DFT results

Mg2Ag6In in P42/mnm / r2SCAN / abs. cross section per particle volume (small sphere in water, 400–700 nm) 18 μm²/μm³ / abs. cross section per particle volume (small sphere in water, 700–1350 nm) 1.9 μm²/μm³